EuCuSF (P4/nmm)
functional: r²SCAN
vibrational free energy (50 K): 31 meV/atom
vibrational free energy (100 K): 27 meV/atom
vibrational free energy (200 K): 6 meV/atom
vibrational free energy (298 K): -25 meV/atom
vibrational free energy (600 K): -163 meV/atom
vibrational free energy (1000 K): -404 meV/atom

NiRhP (P4/nmm), positive charge carriers (holes)
functional: r2SCAN with spin–orbit coupling
remark: The undoped crystal's own electrons and holes change the coefficient by 10 μV/K or more up to 10²¹ per cm³ at 300 K, up to 10²¹ at 600 K and up to 10²¹ at 900 K, and the second set's often at heavier doping and lower temperature too. Those values, of which some even have their sign reversed, hang on the overlap, and on giving electrons and holes the same relaxation time. r2SCAN can close a real gap
Seebeck coefficient at 300 K (doping 1e+18 per cm³): -6 μV/K
Seebeck coefficient at 300 K (doping 1e+19 per cm³): -6 μV/K
Seebeck coefficient at 300 K (doping 1e+20 per cm³): -6 μV/K
Seebeck coefficient at 300 K (doping 1e+21 per cm³): -6 μV/K

BaSn (Cmcm)
functional: PBEsol with spin–orbit coupling
plasma energy: 1.8 eV
root mean square Fermi speed: 0.38 ×10⁶ m/s
states of both spins at Fermi level: 0.34 per eV per atom
electron phonon coupling lambda: 0.19
transport electron phonon coupling: 0.20
phonon energy below which half of the transport coupling lies: 9.0 meV

BiZnO₂F (P4mm), at 300 K
functional: r2SCAN+rVV10
cubic forces at classical thermal displacements percent of harmonic: 17
four phonon percent of heat carrying phonons scattering: 16
tunnelling percent of conductivity: 6

thortveitite-type dimagnesium diphosphate
functional: r²SCAN
percent change of axes for 1 percent of volume (a): 0.38
percent change of axes for 1 percent of volume (b): 0.38
percent change of axes for 1 percent of volume (c): 0.29

GeTe₂F₁₂ (Pnnm)
functional: r²SCAN
nearest neighbours (Ge–F): 1.80 Å
nearest neighbours (Te–F): 1.86 Å

Mg5VO6 (C2/m)
functional: r2SCAN+U
isochoric specific heat at 298 K: 0.829 J/(g K)

Sr₂Al₂GeO₇ (P2₁), at 600 K
functional: r²SCAN
frequency below which heat is carried (50%): 53 cm-1
frequency below which heat is carried (90%): 286 cm-1